{"compound": "corundum (Al2O3)", "system": "C interstitial (C_i), charge +1, spin 1/2, about C1 symmetry, nucleus: O with 4 Al at 1.86 to 1.91 Å, 2.36 Å from the atom with the most spin", "method": "DD-PBE0 on HSE06 geometries", "remark": "this charge is never the stable one", "¹⁷O Fermi contact term [MHz]": -13.7, "¹⁷O dipolar hyperfine coupling T (A∥ = a_iso + 2T) [MHz]": -3.58, "spin-up minus spin-down electron count in the atom's Voronoi cell [electrons]": 0.020}
{"compound": "interstitial O in amorphous In-Ga-Zn oxide (In:Ga:Zn = 3:1:2)", "system": "at a site where it rests at charge 0 as a peroxide ion, with O bonded to Ga at 1.92 Å, Zn at 1.98 Å, and O bonded to Ga at 2.02 Å, Ga at 2.09 Å, Fermi level at the conduction band minimum, against ½O2", "method": "DD-PBE0", "remark": "a learned potential made the glass; not checked against measurements, and a related check on crystals missed; a single hole may be bound too weakly; one site in one model", "E_form, charge state -1 [eV]": 0.78}
{"compound": "gas-phase dissociation Si(OH)3(OMe) → Si(OH)2(OMe) + OH", "method": "CCSD(T)//ωB97X-D3(BJ)", "remark": "not checked against measurements", "bond dissociation energy D_0 [eV]": 5.93}
{"compound": "hexafluoroacetylacetone (enol) adsorbed on bare monoclinic HfO2(-111)", "system": "coverage 0.76 per nm², intact", "method": "RPBE-D3//r2SCAN+rVV10", "remark": "not checked against measurements; at best metastable, as a reacted form is lower in r2SCAN+rVV10", "adsorption energy E_ads (negative = exothermic) [eV]": -1.42}
{"compound": "HfO2/SiO2 gate stack on Si(110)", "system": "O atom (bonded to 2 Si at 1.62 to 1.65 Å with an angle of 139°; 3.3 Å from the defect's centre; 0.6 Å into the amorphous SiO2 from the Si/SiO2 interface at the channel's lower face) at a Si dangling bond (backed by three Si, a centre of the Pb family) (charge 0; spin moment 1 μB; 0.9 Å into the Si from the Si/SiO2 interface at the channel's lower face) in a stack", "method": "r2SCAN ΔSCF on HSE06 geometries", "remark": "atoms' shifts narrowly missed their lab check; one small model of the interface; the mean of any spin-split line", "O 1s binding energy shift with respect to the same atom without the defect [eV]": 0.01}
{"compound": "reaction SFCl(g) + e⁻ → SF⁺(g) + Cl(g) + 2e⁻", "method": "CCSD(T)//ωB97X-D3(BJ)", "remark": "not checked against measurements", "thermodynamic threshold (T = 0 K) [eV]": 12.85}
{"compound": "zircon-type HfSiO4", "system": "vacancy on the Hf sublattice (V_Hf), charge -3, spin 1/2, about Cs symmetry, nucleus: Si with 4 O at 1.60 to 1.69 Å, 1.69 Å from the atom with the most spin", "method": "HSE", "remark": "this charge is never the stable one; the isotropic part lacks core polarization", "smallest-magnitude principal value of the ²⁹Si hyperfine tensor [MHz]": 31.0, "intermediate-magnitude principal value of the ²⁹Si hyperfine tensor [MHz]": 33.6, "²⁹Si A-tensor eigenvalue of greatest magnitude [MHz]": 34.3}
{"compound": "gaseous GaMe(CF3)", "system": "name: methyl(trifluoromethyl)gallium", "method": "ωB97X-D3(BJ)", "net atomic charge of gallium in the Hirshfeld scheme [e]": 0.38, "Hirshfeld (stockholder) charge of the coordinated methyl group [e]": -0.12, "net Hirshfeld charge on the CF3 ligand [e]": -0.26, "spin population (Hirshfeld) of the gallium atom": 0.72, "spin population on the CH₃ ligand from Hirshfeld analysis": 0.15, "spin population on CF₃ (Hirshfeld)": 0.13}